An interstitial Au atom (Au_i) in 4H-silicon carbide (4H polytype, charge +2, spin 1/2, about Cs symmetry, nucleus: Si with 4 C at 1.83 to 1.90 Å, 1.83 Å from the atom with the most spin) was studied in r²SCAN on HSE06 geometries (remark: the isotropic part lacks core polarization), where its isotropic hyperfine interaction with the ²⁹Si nucleus equals 20.1 MHz and its anisotropic part b of the silicon-29 hyperfine interaction (where A∥ = a + 2b) equals 0.12 MHz.